{"compound": "(0001) surface of wurtzite CoO bearing 5.7 bridging OH groups per square nanometre, representing cobalt native oxide", "system": "reaction MoO2Cl2 → MoO2Cl* + Cl* at a full inhibitor layer of 3-hexyne (bound by hexyne + H* → C6H11*; 2.8 per nm²), simulation cell cross-section 1.40 nm²", "method": "rev-vdW-DF2//r²SCAN+rVV10", "remark": "not checked against measurements; from a constrained structure, not a true saddle; the top may be a constrained point on the way into the layer; this method nearly closes the oxide's gap", "ΔE‡ relative to the separated reactants [eV]": 0.94, "inhibitor-induced shift in transition-state energy (inhibited minus uninhibited surface, each at its best site) [eV]": 3.01}
{"compound": "a-HfO2 slab with 6.7 surface OH per nm²", "system": "reaction O-H* + Hf(NMe2)4 → O-Hf(NMe2)3* + HNMe2 (Hf(NMe2)4 = tetrakis(dimethylamido)hafnium) at a full inhibitor layer of butyltrihydroxysilane (bound by Si(nBu)(OH)3 + OH* → SiC4H11O3* + H2O; 4.2 per nm²), less one molecule per cell,, simulation cell cross-section 1.19 nm²", "method": "r²SCAN+rVV10", "remark": "not checked against measurements; one patch of a glass that a learned potential made; the inhibitors move aside, over an unknown barrier; the reference layer relaxed to a lower form", "ΔE‡ relative to the separated reactants [eV]": 1.98, "surface reaction barrier starting from the adsorbed state [eV]": 2.96, "inhibitor-induced shift in transition-state energy (inhibited minus uninhibited surface, each at its best site) [eV]": 4.03, "energy of the adsorbed products relative to the separated reactants [eV]": 1.08, "overall reaction energy, separated reactants to separated products [eV]": 0.36}
{"compound": "W(110), with half a layer of O in threefold hollows (2×1)", "system": "reaction [C4H9S]* + MoCl5 → Cl* + [C4H9S]MoCl4* at a full inhibitor layer of butanethiol (bound by BuSH → C4H9S* + ½ H2; 5.3 per nm²), less one molecule per cell,, 1.70 nm² cell", "method": "optB88-vdW//r²SCAN+rVV10", "remark": "not checked against measurements; the reference layer relaxed to a lower form; the top may be a constrained point on the way into the layer", "ΔE‡ relative to the separated reactants [eV]": -1.06}
{"compound": "a-SiO2 slab with 4.1 surface OH per nm²", "system": "reaction O-H* + HfCp(NMe2)3 → O-Hf(C5H5)(NMe2)2* + HNMe2 (HfCp(NMe2)3 = (cyclopentadienyl)tris(dimethylamido)hafnium) at a full inhibitor layer of (dimethylamino)dimethyl(octyl)silane (bound by SiMe2(nOct)(NMe2) + H* → SiC10H23* + C2H7N; 2.8 per nm²), simulation cell cross-section 1.45 nm²", "method": "rev-vdW-DF2//r²SCAN+rVV10", "remark": "not checked against measurements; from a constrained structure, not a true saddle; one patch of a glass that a learned potential made; the slab has a lower form", "ΔE‡ relative to the separated reactants [eV]": 4.02, "surface reaction barrier starting from the adsorbed state [eV]": 5.02, "inhibitor-induced shift in transition-state energy (inhibited minus uninhibited surface, each at its best site) [eV]": 5.49}
{"compound": "clean TiN(100)", "system": "reaction [C2H3O2]* + Mo(CO)6 → [C2H3O2]Mo(CO)5* + CO at a full inhibitor layer of acetic acid (bound by AcOH → C2H3O2* + ½ H2; 5.6 per nm²), less one molecule per cell,, simulation cell cross-section 1.78 nm²", "method": "r²SCAN+rVV10", "remark": "not checked against measurements", "ΔE‡ relative to the separated reactants [eV]": 0.46, "surface reaction barrier starting from the adsorbed state [eV]": 1.48}
{"compound": "bare (110) face of molybdenum", "system": "reaction [C4H9S]* + ZnEt2 → Et* + [C4H9S]ZnEt (ZnEt2 = diethylzinc) at a full inhibitor layer of butanethiol (bound by BuSH → C4H9S* + ½ H2; 5.9 per nm²), simulation cell cross-section 1.54 nm²", "method": "rev-vdW-DF2//r²SCAN+rVV10", "remark": "not checked against measurements; from a constrained structure, not a true saddle; the products lie above the transition state; the top may be a constrained point on the way into the layer", "ΔE‡ relative to the separated reactants [eV]": 2.21}
{"compound": "amorphous Si2N2O slab bearing NH2 (1.7 nm⁻²), OH (3.4 nm⁻²) and NH (3.4 nm⁻²)", "system": "reaction O-H* + Hf(OtBu)4 → O-Hf(OtBu)3* + tBuOH (Hf(OtBu)4 = tetrakis(tert-butoxo)hafnium), simulation cell cross-section 1.18 nm²", "method": "optB88-vdW//r²SCAN+rVV10", "remark": "r2SCAN+rVV10 missed its lab check on barriers; crowded by its periodic images; its edge-sharing tetrahedra may be unusually reactive; one patch of a glass that a learned potential made; the slab has a lower form", "ΔE‡ relative to the separated reactants [eV]": -1.28}
{"compound": "bare (0001) face of ruthenium", "system": "reaction Cu(dmap)2 → C10H23CuN2O2* + H* (by C-H scission; Cu(dmap)2 = bis(1-dimethylamino-2-propoxo)copper), simulation cell cross-section 1.57 nm²", "method": "RPBE//r²SCAN+rVV10", "remark": "r2SCAN+rVV10 missed its lab check on barriers; other bonds change too", "ΔE‡ relative to the separated reactants [eV]": -0.04}
{"compound": "bare (111) face of copper", "system": "reaction C6H9* + H2O → BuCCH + OH* at a full inhibitor layer of 1-hexyne (bound by BuCCH → C6H9* + ½ H2; 6.1 per nm²), simulation cell cross-section 1.48 nm²", "method": "optB88-vdW//r²SCAN+rVV10", "remark": "r2SCAN+rVV10 missed its lab check on layers' densities and losses", "ΔE‡ relative to the separated reactants [eV]": 0.80, "energy of the adsorbed products relative to the separated reactants [eV]": 0.23}
{"compound": "adsorbate-free amorphous Al2O3", "system": "reaction HfCl4 → HfCl3* + Cl* at a full inhibitor layer of aniline (bound by aniline → C6H6N* + H*; 2.7 per nm²), less one molecule per cell,, simulation cell cross-section 1.11 nm²", "method": "HSE06-D3(BJ)//r²SCAN+rVV10", "remark": "not checked against measurements; one patch of a glass that a learned potential made", "ΔE‡ relative to the separated reactants [eV]": -1.11, "surface reaction barrier starting from the adsorbed state [eV]": 1.00, "inhibitor-induced shift in transition-state energy (inhibited minus uninhibited surface, each at its best site) [eV]": 1.68, "energy of the adsorbed products relative to the separated reactants [eV]": -2.11}
{"compound": "amorphous MoO3 with 4.1 OH per nm² (a model of molybdenum's native oxide)", "system": "reaction O-[C4H12NSi]* + MoO2Cl2 → O-MoOCl2(O[C4H12NSi])* at a full inhibitor layer of bis(dimethylamino)dimethylsilane (bound by SiMe2(NMe2)2 + H* → SiC4H12N* + C2H7N; 2.0 per nm²), 1.46 nm² cell", "method": "rev-vdW-DF2//r²SCAN+rVV10", "remark": "not checked against measurements; one patch of a glass that a learned potential made", "ΔE‡ relative to the separated reactants [eV]": 0.97, "surface reaction barrier starting from the adsorbed state [eV]": 1.59, "energy of the adsorbed products relative to the separated reactants [eV]": -0.41}
{"compound": "hydroxylated monoclinic ZrO2(-111), with 4.5 bridging OH per nm²", "system": "reaction Ru(acac)3 → RuC15H21O6* (in which its C bonds to the surface's O; Ru(acac)3 = tris(acetylacetonato)ruthenium), 1.33 nm² cell", "method": "optB88-vdW//r²SCAN+rVV10", "remark": "r2SCAN+rVV10 missed its lab check on barriers; crowded by its periodic images", "ΔE‡ relative to the separated reactants [eV]": -0.90}
{"compound": "amorphous Si3N4, surface groups: 4.3 NH2/nm² + 4.3 NH/nm²", "system": "reaction N-H* + Ru(EtCp)2 → N-Ru(EtCp)* + EtCpH (Ru(EtCp)2 = bis(ethylcyclopentadienyl)ruthenium) at a full inhibitor layer of (3-aminopropyl)triethoxysilane (bound by APTES → SiC9H22NO3* + H*; 1.7 per nm²), less one molecule per cell,, simulation cell cross-section 1.16 nm²", "method": "rev-vdW-DF2//r²SCAN+rVV10", "remark": "not checked against measurements; an unconfirmed saddle; its edge-sharing tetrahedra may be unusually reactive; one patch of a glass that a learned potential made; the slab has a lower form", "ΔE‡ relative to the separated reactants [eV]": 1.40, "surface reaction barrier starting from the adsorbed state [eV]": 2.47, "inhibitor-induced shift in transition-state energy (inhibited minus uninhibited surface, each at its best site) [eV]": -0.22}
{"compound": "OH/H-terminated Si0.5Ge0.5(100) (Si-OH and Ge-H on every dimer, alternating from side to side along the row)", "system": "reaction O-H* + MoO2Cl2 → O-MoOCl2(OH)*, simulation cell cross-section 1.22 nm²", "method": "optB88-vdW//r²SCAN+rVV10", "remark": "r2SCAN+rVV10 missed its lab check on barriers; one random arrangement of the alloy", "ΔE‡ relative to the separated reactants [eV]": -0.05}
{"compound": "Cl-terminated Si(100)-(2×1), one Cl per surface dimer atom", "system": "reaction Mo(PhEt)2 → Mo(PhEt)* + PhEt (Mo(PhEt)2 = bis(ethylbenzene)molybdenum), simulation cell cross-section 1.18 nm²", "method": "optB88-vdW//r²SCAN+rVV10", "remark": "r2SCAN+rVV10 missed its lab check on barriers; a lower path may exist; a structure isn't fully relaxed; from a constrained structure, not a true saddle; its electronic state is in doubt", "ΔE‡ relative to the separated reactants [eV]": 0.72}
{"compound": "bare (111) face of platinum", "system": "reaction Ru(dmpd)2 → Ru(dmpd)* + dmpd* (Ru(dmpd)2 = bis(2,4-dimethylpentadienyl)ruthenium), simulation cell cross-section 1.07 nm²", "method": "RPBE//r²SCAN+rVV10", "remark": "r2SCAN+rVV10 missed its lab check on barriers; a higher saddle may lie on the way; an unconfirmed saddle; its electronic state is in doubt", "ΔE‡ relative to the separated reactants [eV]": 1.81}
{"compound": "bare (111) face of rhodium", "system": "reaction HfCl4 → HfCl3* + Cl* at a full inhibitor layer of (dimethylamino)trimethylsilane (bound by SiMe3(NMe2) → SiC5H14N* + ½ H2; 2.0 per nm²), less one molecule per cell,, simulation cell cross-section 0.99 nm²", "method": "optB88-vdW//r²SCAN+rVV10", "remark": "not checked against measurements; its electronic state is in doubt; r2SCAN+rVV10's magnetism here may be an artefact", "ΔE‡ relative to the separated reactants [eV]": -1.81, "surface reaction barrier starting from the adsorbed state [eV]": 0.22, "inhibitor-induced shift in transition-state energy (inhibited minus uninhibited surface, each at its best site) [eV]": 0.10, "energy of the adsorbed products relative to the separated reactants [eV]": -2.42}
{"compound": "amorphous InGaZnO4 with 6.9 OH per nm²", "system": "reaction O-H* + MoOCl4 → O-MoOCl3* + HCl, 1.16 nm² cell", "method": "ωB97M-V//r²SCAN+rVV10", "remark": "r2SCAN+rVV10 missed its lab check on barriers; a higher saddle may lie on the way; an unconfirmed saddle; one patch of a glass that a learned potential made; the slab has a lower form", "ΔE‡ relative to the separated reactants [eV]": -0.78}